Crystal, Case, Theory, Remark, Quadrupole coupling C_Q of ¹⁷O [MHz]
amorphous InGaZnO4 generated with a cooling rate of 270 K/ps, "O atom (bonded to 2 In, 1 Ga and 1 Zn; 3.45 Å from the defect) at an O vacancy (charge +2; the missing O was bonded to 2 In and 2 Zn; nearest metals Zn at 1.6 Å, Zn at 1.9 Å, In at 2.5 Å, In at 2.6 Å and Ga at 3.0 Å)", HSE06 on r²SCAN geometries, such values missed their lab check; a learned potential made the glass; includes a lasting rearrangement of the glass, 2.88